Computed values

Compound, System, Theory, Remark, Reaction energy (electronic) [eV], "Gibbs reaction energy at 200 °C, all gases at 1 bar each [eV]", "Gibbs reaction energy at 300 °C, all gases at 1 bar each [eV]", "Gibbs reaction energy at 400 °C, all gases at 1 bar each [eV]"
reaction 1/2 Ru(s) + N2O(g) → 1/2 RuO2(s) + N2(g), -, rev-vdW-DF2, not checked against measurements, -2.04, -1.99, -1.97, -1.95
reaction Ni(dmap)2(g) + 2/3 Si3H8(g) → NiSi2(s) + 2 CH3N(CH3)CH2C(CH3)O(g) + 11/3 H2(g), dmap: 1-dimethylamino-2-propoxide, RPBE//rev-vdW-DF2, "this method missed its lab check, putting depositions too far uphill", -0.92, -4.13, -4.71, -5.29
the reaction IrH(CO)4(g) → Ir(s) + 7/4 C(s) + 2 CO2(g) + 1/4 CH4(g), -, optB88-vdW//rev-vdW-DF2, "this method missed its lab check, putting depositions too far uphill", -2.60, -2.86, -2.94, -3.01
reaction 2 Ta(CH3O)5(g) + 11 [Al(CH3)2Cl]2(g) → Ta2Al(s) + 10 Al(CH3O)(CH3)2(g) + 11 Al(CH3)Cl2(g) + 13 CH3(g), -, r2SCAN+rVV10//rev-vdW-DF2, "this method missed its lab check, putting depositions too far uphill", 37.47, 18.92, 15.47, 12.07
the reaction Rh(Me-amd)(CO)2(g) + N2H4(g) → Rh(s) + 4 HCN(g) + 2 CO(g) + 9/2 H2(g), "Me-amd: N,N'-dimethylacetamidinate", rev-vdW-DF2, "this method missed its lab check, putting depositions too far uphill", 7.29, 0.37, -0.79, -1.96
reaction TiCl4(g) + 8 SiHCl3(g) → TiSi2(s) + 4 SiCl4(g) + 2 SiCl2(g) + 8 HCl(g), -, rev-vdW-DF2, "this method missed its lab check, putting depositions too far uphill", 9.05, 5.89, 5.28, 4.68
the reaction Ir(EtCp)(cod)(g) + 67/4 O2(g) → Ir(s) + 15 CO2(g) + 7 H2(g) + 7/2 H2O(g), "cod: 1,5-cyclooctadiene", r2SCAN+rVV10//rev-vdW-DF2, "this method missed its lab check, putting depositions too far uphill", -65.62, -71.01, -71.95, -72.92
reaction Ru(cod)(CO)3(g) + 19 N2O(g) → Ru(s) + 11 CO2(g) + 6 H2(g) + 19 N2(g), "cod: 1,5-cyclooctadiene", rev-vdW-DF2, "this method missed its lab check, putting depositions too far uphill", -43.40, -55.98, -58.20, -60.46